First-principles data

| formula | case | method | remark | O 1s core-level shift (CLS) from the mean O binding energy in the pristine film [eV] |
|---|---|---|---|---|
| a-InGaZnO4 (low density, 4.75 g/cc) | O atom (of a hydroxyl; neighbours Ga at 1.81 Å (which has 4 O), Zn at 1.98 Å (4 O); H at 0.966 Å; 0.97 Å from the defect) at interstitial H (charge +1; as a hydroxyl; nearest metals Ga at 2.4 Å, Zn at 2.6 Å, Ga at 3.2 Å, In at 3.2 Å and Ga at 3.4 Å) | LAK ΔSCF on r²SCAN geometries | a learned potential made the glass; includes a lasting rearrangement of the glass; without the cell's charged background, about 0.2 eV higher per unit of positive charge | 1.74 |